DFT (r2SCAN) run on (10-14)-oriented rhombohedral ordered ScAs0.5P0.5 surface (No. 166) finished: surface energy = 0.78 J/m²
DFT (r2SCAN) run on orthorhombic magnesium titanium tantalum nitride (MgTiTa2N4) (No. 51), (101) surface finished: surface energy = 2.43 J/m²
DFT (r2SCAN) run on (111)-oriented monoclinic B5CSi surface (No. 12) finished: surface energy = 2.73 J/m²
r²SCAN+rVV10 run on LiBaCuGeSe4 (I-4), (211) surface finished: surface energy = 0.52 J/m²
DFT (r2SCAN) run on (110)-oriented cubic Cu6GeS8W surface (No. 216) finished: surface energy = 0.40 J/m²
DFT (r2SCAN) run on (01-12)-oriented rhombohedral AsCd3I3 surface (No. 160) finished: surface energy = 0.13 J/m²
DFT (r2SCAN) run on BaSb2Te4 (Pnma), (111) surface finished: surface energy = 0.29 J/m²
DFT (r2SCAN) run on orthorhombic copper oxide (Cu8O11) (No. 43), (010) surface finished: surface energy = 1.60 J/m²
DFT (r2SCAN) run on (11-20)-oriented rhombohedral Rh-Ir-Al compound Rh7IrAl8 surface (No. 160) finished: surface energy = 1.77 J/m²
DFT (r2SCAN) run on orthorhombic iron cobalt boride (Fe4CoB3) (No. 63), (131) surface finished: surface energy = 2.31 J/m²
DFT (r2SCAN) run on cubic lithium copper iron selenide (LiCuFe3Se4) (No. 215), (100) surface (remark: may be polar) finished: surface energy = 0.76 J/m²
DFT (r2SCAN) run on (211)-oriented orthorhombic Mn-Pd-Pt compound MnPdPt surface (No. 47) finished: surface energy = 1.87 J/m²
r²SCAN+U run on (010)-oriented monoclinic AgB2Fe2Ni3O10 surface (No. 14) (remark: may be polar) finished: surface energy = 1.14 J/m²
r²SCAN+rVV10 run on rhombohedral copper chromium vanadium sulfide (Cu2CrV3S8) (No. 166), (02-21) surface finished: surface energy = 0.88 J/m²
DFT (r2SCAN) run on tetragonal chromium titanium niobium oxide (CrTiNb8O7) (No. 123), (001) surface finished: surface energy = 1.36 J/m²
DFT (r2SCAN) run on (331)-oriented cubic Sc-Zr-Fe compound ScZrFe4 surface (No. 216) finished: surface energy = 2.39 J/m²